Simulation summary

Q: What does vdW-DF-C09 give for Pb2BiNbO6 (P4/mmm)?
A: The electronic density of states near the Fermi level (within about 0.2 eV) is 0.180 states/eV per atom.